DFT results

compound; symmetry; case; method; remark; result; experimental value
tetragonal Hf₂PbSrO₆; #123; -; HSE06@PBE; -; theoretical minimum direct band gap 4.634 eV; -
orthorhombic CuSe (copper(II) selenide); #63; biaxially strained by +0.8% in the (001) plane; PBEsol; doubtful; "lattice parameter c 16.72 Å; strain along the (001) plane normal -0.584 %"; -
tetragonal ordered Sn₀.₁Si₀.₄Ge₀.₅; #82; -; PET-MAD-S 1.6 (machine-learned potential); -; "C44 52.62 GPa; Poisson's ratio (Voigt–Reuss–Hill average) 0.253; calculated Vickers hardness (empirical relation) 6.437 GPa; aggregate compressional wave velocity VP 5.438 km/s; polycrystalline transverse sound velocity 3.128 km/s; Debye temperature ΘD from the average sound velocity 365.6 K"; -
TiSiO4; Cmmm; -; PBE; -; "directional harmonic mean hole mass ⟨1/mh*⟩⁻¹ 1.899 m0; GH 144.5 GPa; polycrystalline Young's modulus (Hill) 359.9 GPa"; -
trigonal Al₃Cu₂; #164; -; vdW-DF-cx; -; density of states within about 0.2 eV of the Fermi energy 0.258 states/eV per atom; -
cubic TiO₂ (titanium dioxide); #227; -; SevenNet-l3i5 (machine-learned potential); -; "GH 17.55 GPa; polycrystalline Young's modulus (Hill) 49.36 GPa"; "TiO2 (phase not stated): shear modulus = 113 GPa (polycrystal, 298 K); TiO2 (rutile, P42/mnm): Young's modulus = 284.2 GPa (polycrystal, 298 K)"
tetragonal Zn₃S₂Se; #119; -; PBE+D4+U; -; lowest zone-centre optic mode frequency (negative when imaginary) 64.90 cm-1; -
trigonal ordered Ge₀.₂₅Si₀.₇₅C; #156; -; LAK; -; mean atomic volume 10.9 A^3/atom; -